{"formula": "Ba3Ta2O5N2", "sg": "Cmc21", "case": "gap: own, wavelength: 589, thickness: 500", "xc": "r2SCAN with independent particles and r2SCANh's gap", "spread of the onset of absorption between polarisations [eV]": 1.35, "absorption coefficient at 589 nm [per μm]": 0.00, "limiting solar efficiency of a film 500 nm thick [%]": 11.9, "electronic permittivity by independent particles": 5.31}
{"formula": "SnMg2S2Cl4", "sg": "P-3m1", "xc": "r2SCAN+rVV10 with independent particles and HSE06's gap", "spread of the onset of absorption between polarisations [eV]": 0.94, "electronic permittivity by independent particles": 4.17, "limiting solar efficiency of a film 500 nm thick [%]": 3.3, "absorption coefficient at 589 nm [per μm]": 0.00}
{"formula": "SnPtSe", "sg": "R3", "case": "gap: HSE06, wavelength: 589, thickness: 500", "xc": "r2SCAN+rVV10 with independent particles and HSE06's gap", "spread of the onset of absorption between polarisations [eV]": 0.00, "absorption coefficient at 589 nm [per μm]": 30.89, "limiting solar efficiency of a film 500 nm thick [%]": 21.8, "electronic permittivity by independent particles": 18.91}
{"formula": "TaCuCa2O6", "sg": "P2_1/c", "xc": "r2SCAN+U with independent particles and r2SCAN+U's gap", "spread of the onset of absorption between polarisations [eV]": 0.04, "electronic permittivity by independent particles": 7.95, "absorption coefficient at 589 nm [per μm]": 37.98}